At the DFT (PBEsol) level, GeSn3Te4 in P2/c, monoclinic (uniaxial strain ε = -1.5% along [001]) shows a spectral reflectance at 589 nm of 76.95 %, an index of refraction at 589 nm of 2.751, an absorption index k at 589 nm of 5.803, an index of refraction at 193 nm of 1.418 and an absorption index k at 193 nm of 2.098.